HSE06 gives KHgZnF₆ in P3̄1c a largest absolute integrated magnetization in any Hg atomic sphere of 0.30 μ_B and a largest absolute integrated magnetization in any F atomic sphere of 0.20 μ_B.
HSE06 predicts that AgNb₄P₂S₂₀ in C2/c has a largest absolute integrated magnetization in any Nb atomic sphere of 0.26 μ_B.
HSE06 gives Sr₂CoO₄ in Pmmn a largest absolute integrated magnetization in any Co atomic sphere of 2.80 μ_B and a largest absolute integrated magnetization in any O atomic sphere of 0.18 μ_B.
HSE06 predicts that FrMn2F6 in Imma has a largest absolute integrated magnetization in any Mn atomic sphere of 4.13 μ_B and a largest absolute integrated magnetization in any F atomic sphere of 0.10 μ_B.